First-principles data

Within rev-vdW-DF2, an ordered monolayer of the carboxylic acid C12H24O3 (R-COOH → RCOO* + ½ H2, R = 11-hydroxyundecyl) on bare TiN(100) (3.2 molecules per nm², 2 per cell) (remark: not checked against measurements) is found to have a grafting energy per molecule from the vapour onto the ungrafted surface (favourable when negative) of -3.18 eV, a reaction energy per unit area relative to the uncoated surface and gas-phase molecules (negative = favorable) of -10.2 eV/nm² and a φ (uncoated substrate) of 3.18 eV.
Within harmonic transition-state theory on r²SCAN+rVV10//rev-vdW-DF2, CH<sub>3</sub>CH(CH<sub>2</sub>)CH<sub>3</sub> ligand loss, Al(CH<sub>3</sub>CH(CH<sub>2</sub>)CH<sub>3</sub>)F<sub>2</sub>* → AlF<sub>2</sub>* + CH<sub>3</sub>CH(CH<sub>2</sub>)CH<sub>3</sub>*, on the Al/Ru-terminated (110) face of RuAl (remark: the same calculation in rev-vdW-DF2 missed its lab check on barriers; the slab's lower magnetic state isn't used) is found to have a base-10 logarithm of the forward reaction rate constant in s⁻¹ at 200 °C of 11.7, a base-10 logarithm of the forward reaction rate constant in s⁻¹ at 300 °C of 11.9, a base-10 logarithm of the forward reaction rate constant in s⁻¹ at 400 °C of 12.0, a base-10 logarithm of the per-site reverse rate constant in s⁻¹ at 300 °C and unit coverages of 9.1 and a log10 γ at 300 °C, γ = reaction probability per gas-surface collision of 0.0.
Triangular 15-atom Rh islands on the (111) surface of Rh [Fm-3m] (unreconstructed, one layer high on the crystal's own sites, 6×6 cell, one bounded by A steps (square microfacets) and one by B steps (triangular microfacets)) was studied in r²SCAN+rVV10 on rescaled PBEsol geometries (remark: not checked against measurements; run without spin, though the metal is nearly magnetic; includes the corners and the periodic images), where its excess energy of the island bounded by A steps over that bounded by B steps equals 715 meV and its [E(A-step island) − E(B-step island)]/(perimeter in atomic spacings) equals 43.5 meV.
Within rev-vdW-DF2, the Cl adatom on the Se side of free-standing monolayer Janus 2H-MoSSe (remark: such values missed their lab check) is found to have an ε(+/0) − E<sub>v</sub> of -0.21 eV, an E<sub>c</sub> − ε(+/0) of 1.82 eV, an absolute (+1/0) transition level (vacuum level = 0) of -6.07 eV, an ε(0/-) − E<sub>v</sub> of 0.57 eV, an E<sub>c</sub> − ε(0/-) of 1.05 eV and an absolute (0/-1) transition level (vacuum level = 0) of -5.29 eV.
Within HSE06, interstitial oxygen near the interface between amorphous ZrO<sub>2</sub> and the underlying amorphous Al<sub>2</sub>O<sub>3</sub> (4.3 Å into the amorphous ZrO2 from interface 1, bonded to 1 O + 2 Zr at charge +2, bonded to 3 Zr at charge -2, Fermi level at the VBM of amorphous ZrO2, against O2 molecules) (remark: one site in one model; not checked against measurements) is found to have an E<sub>f</sub> (q = 0) of 0.53 eV and an E<sub>f</sub> (q = -1) of 3.15 eV.
Within rev-vdW-DF2, the reaction Si2H6* → SiH3SiH2* + H* on Si-terminated IrSi(011) (axes b < a < c) precovered with 2.5 CH2CHCH2 per nm² (in-plane cell area 1.57 nm²) (remark: this method missed its lab check on clean surfaces' barriers; the saddle has no imaginary mode on a rigid slab; the saddle is mainly another motion than the bond's breaking) is found to have an E<sub>a</sub>,rev (from separately adsorbed products) of 2.18 eV and an energy of the activated complex relative to the reactant in the gas phase of -0.16 eV.
An ordered monolayer of the phosphonic acid C6H2F5O3P (R-PO(OH)2 → RPO3H* + H*, R = pentafluorophenyl, H* on a surface anion) on clean monoclinic HfO<sub>2</sub>(001) was studied in r²SCAN+rVV10 on rev-vdW-DF2 geometries (remark: not checked against measurements; the surface may rebuild to a lower form; a small difference, which magnifies errors; at one density or more, protons moved, so the layer isn't quite the equation's product; at one density or more, includes a rearrangement of the surface; at one density or more, the reference surface relaxed to a lower form), where its reaction energy per additional molecule as coverage goes from 1.90 to 2.53 nm⁻² (negative if favourable) equals -3.8 eV.
Within r²SCAN+rVV10 on r²SCAN geometries, an additional cobalt atom in the amorphous Ta<sub>2</sub>O<sub>5</sub> matrix (ε<sub>F</sub> = E<sub>g</sub>/2, referenced to the VBM) (remark: not checked against measurements; a learned potential made the glass) is found to have a lowest-energy charge state of 2 e.
Within HSE06, Y-site Zn (Zn<sub>Y</sub>) in cubic yttrium(III) oxide (Y sublattice position coordinated by 6 O atoms, mean separation 2.28 Å, total spin magnetization 0 μB (charge state -1), 1 μB (charge state -2)) (remark: it has rearranged away from the named sites; one charge is never the lowest (negative U); from an extrapolated curve; such values missed their lab check) is found to have an E<sub>rel</sub> (q = -2, from the q = -1 geometry) of 1.64 eV.
Within ωB97M-V/SMD//B3LYP-D4, the first intermediate in the aqueous cleavage of the Hf-O bond of Hf(OSiH3)2(OH)-OSiH3 (a cluster model of a silicate of Hf) by H3PO4 (3 further explicit waters, etchant at 1 mol/L, a path on which the metal first binds the new group; at this point: with the bond whole and a new group other than water on the metal) is found to have a Wiberg bond index of the Hf–O bond to the leaving group of 0.66, an intrinsic atomic orbital (IAO) charge on the Hf center of 1.72 e and a q<sub>IAO</sub>(leaving O) of -0.94 e.
Within r2SCAN, an In atom (with a share of the trapped electrons; neighbours O at 2.11, 2.25, 2.40 and 2.42 Å; nearest metal Ga at 2.63 Å; 1.39 Å from the defect) at an O vacancy with one H 3.9 Å away (charge -1; as H on metal; the missing O was bonded to 1 In and 2 Ga; the metals nearest to the vacant site are In at 1.4 Å, Ga at 1.7 Å, Zn at 2.2 Å, Ga at 2.8 Å and Zn at 3.6 Å) in amorphous InGaZnO_x (In/Ga/Zn molar ratio 1/2/1) (remark: such values missed their lab check, which had only other elements; a learned potential made the glass; metals trap two of the electrons, and in HSE06 such forms are almost never as stable as charge +1) is found to have a ¹¹⁵In C_Q of -486 MHz and a quadrupolar asymmetry parameter η<sub>Q</sub> of 0.17.
A P–Be defect pair (P<sub>Si</sub>–Be<sub>Si</sub>) in 4H-silicon carbide (most favourable atomic arrangement for each defect charge) was studied in r2SCAN (remark: not checked against measurements), where its ε(0/-) − E<sub>v</sub> equals 0.49 eV, its rate of change with pressure of E<sub>T</sub> − E<sub>V</sub> for the (0/-1) level equals -3 meV/GPa and its pressure derivative of the (0/-1) level depth below the conduction-band minimum equals 5 meV/GPa.
the reaction Mo((CH<sub>3</sub>)<sub>3</sub>CN)2(N(CH<sub>3</sub>)<sub>2</sub>)2* → Mo((CH<sub>3</sub>)<sub>3</sub>CN)2(CH<sub>3</sub>NCH<sub>2</sub>)(N(CH<sub>3</sub>)<sub>2</sub>)* + H* on Mo(321) precovered with 5.4 CO per nm² (in-plane cell area 1.67 nm²) was studied in r²SCAN+rVV10//rev-vdW-DF2 (remark: the same calculation in rev-vdW-DF2 missed its lab check on clean surfaces' barriers; the barrier may be far too high, as the path may not begin at the reactant's lowest pose), where its activation barrier relative to the adsorbed reactant equals 1.11 eV and its energy of the activated complex relative to the reactant in the gas phase equals -2.65 eV.
polar orthorhombic (Pca21) HfO<sub>2</sub> with Sc on 6.25% of the cation sites and H on 3.12% of the anion sites (fully relaxed, one Hf<sub>30</sub>Sc<sub>2</sub>O<sub>62</sub>H<sub>2</sub> special quasirandom structure (SQS), single-domain, x_1 along the long axis and x_3 along P, with P referenced to fluorite) was studied in r2SCAN (remark: not checked against measurements), where its piezoelectric tensor element e33 equals -1.14 C/m², its piezoelectric tensor element e31 equals -1.71 C/m², its piezoelectric tensor element e32 equals -1.41 C/m², its piezoelectric tensor element e15 equals -0.28 C/m² and its piezoelectric tensor element e24 equals 0.54 C/m².
Within r²SCAN+rVV10, the band of the symmetric N-H stretch of NH2 bonded to two Ru (2 modes per cell) at the reacting site after the step N2H4 → NH2* + NH2* (N2H4 dissociates at its N-N bond) on bare Ru(0001) (1.0 nm² cell) (remark: such values missed their lab check in r2SCAN+rVV10; the product may have lower forms) is found to have a harmonic vibrational frequency (intensity-weighted average) of 3405 cm⁻¹, a 0→1 transition wavenumber (Morse oscillator estimate) of 3235 cm⁻¹ and a harmonic vibrational frequency upon H-to-D isotopic substitution of 2459 cm⁻¹.
Pd on Al's site in Al4Sb3As [P-43m] (an ordered alloy) was studied in HSE06 (remark: spin-orbit coupling matters here, and is left out; less sure for a partly filled d or f shell), where its ε(+/0) − E<sub>v</sub> equals 0.21 eV, its E<sub>c</sub> − ε(+/0) equals 1.21 eV, its ε(0/-) − E<sub>v</sub> equals 0.62 eV and its E<sub>c</sub> − ε(0/-) equals 0.80 eV.